DFT results

hexagonal sodium antimonide, substitutional Sn impurity at the Sb site (Sn_Sb), 1 in every 6 substituted
functional: DFT-PBEsol
net spin magnetisation per cell: 0.998 μB
largest local magnetic moment (spin contribution): 0.209 μB

O8Si3Sn in Immm, no. 71, substitutional Bi impurity at the Sn site (Bi_Sn), 1 in every 4 substituted
functional: DFT-r2SCAN
net spin magnetisation per cell: 1 μB
largest local magnetic moment (spin contribution): 0.153 μB

AsNa3Se3 in P213, no. 198, substitutional Si impurity at the As site (Si_As), 1 in every 4 substituted
functional: PBE+D3
net spin magnetisation per cell: 1 μB
largest local magnetic moment (spin contribution): 0.443 μB

Al2NP in P3m1, Si substituting for P, 1 in 9
functional: DFT-PBEsol
remark: doubtful
net spin magnetisation per cell: 0.258 μB
largest local magnetic moment (spin contribution): 0.036 μB

Ge3Si3N8 in C2, Bi substituting for Si (site 2 of 2), 1 in 6
functional: DFT-PBEsol
remark: doubtful: the moment doesn't fit the electron count, so bands are partly filled on this k-mesh
net spin magnetisation per cell: 0.778 μB
largest local magnetic moment (spin contribution): 0.131 μB

GeSi2O6 in C2, Al substituting for Si, 25% Al
functional: DFT-PBEsol
net spin magnetisation per cell: 1 μB
largest local magnetic moment (spin contribution): 0.198 μB

scheelite-type lutetium orthovanadate in I41/a, no. 88, neutral vacancy on the O sublattice (v_O), 24-site supercell
functional: rSCAN
net spin magnetisation per cell: 2 μB
largest local magnetic moment (spin contribution): 1.485 μB

AsIn2P in P3m1, no. 156, substitutional Fe impurity at the In site (Fe_In) (next to 1 As and 3 P), 1 in every 18 substituted
functional: DFT-HSE06
net spin magnetisation per cell: 1 μB
largest local magnetic moment (spin contribution): 2.300 μB

α-B2O3 in P3121, neutral B interstitial, 45-atom cell
functional: TPSS
net spin magnetisation per cell: 1 μB
largest local magnetic moment (spin contribution): 0.258 μB

Bi2MnTe4, neutral vacancy on the Te sublattice (V_Te) (next to 3 Mn) in a sheet, 28-site supercell
functional: DFT-PBEsol
remark: doubtful: the moment doesn't fit the electron count, so bands are partly filled on this k-mesh
net spin magnetisation per cell: 19.56 μB
largest local magnetic moment (spin contribution): 4.021 μB

K2S (potassium sulphide) in Fm-3m, no. 225, substitutional Bi impurity at the S site (Bi_S), 1 in every 8 substituted
functional: DFT-PBE
net spin magnetisation per cell: 1 μB
largest local magnetic moment (spin contribution): 0.453 μB

Cd2MnS3 in P3m1, no. 156, substitutional P impurity at the S site (P_S) (next to 3 Cd and 1 Mn), 1 in every 12 substituted
functional: DFT-PBEsol
remark: not the ground state
net spin magnetisation per cell: 19 μB
largest local magnetic moment (spin contribution): 4.552 μB

Li2TaPO6 in R3, W substituting for P, 1 in 4
functional: DFT (LDA)
remark: doubtful
net spin magnetisation per cell: 0.325 μB
largest local magnetic moment (spin contribution): 0.152 μB

AlGa3O6 in Cm, no. 8, substitutional N impurity at the O site (N_O) (site 3 of 6), x_N = 8.33%
functional: DFT-PBEsol
net spin magnetisation per cell: 1 μB
largest local magnetic moment (spin contribution): 0.441 μB

BaO9Sr2Ti3 in P-3m1, no. 164, substitutional F impurity at the O site (F_O) (site 2 of 2), 1 in every 18 substituted
functional: DFT-r2SCAN
remark: doubtful
net spin magnetisation per cell: 0.129 μB
largest local magnetic moment (spin contribution): 0.044 μB

zinc-blende GeSi in F-43m, no. 216, substitutional As impurity at the Ge site (As_Ge), 1 in every 16 substituted
functional: DFT-PBEsol
remark: doubtful
net spin magnetisation per cell: 0.001 μB
largest local magnetic moment (spin contribution): 0.000 μB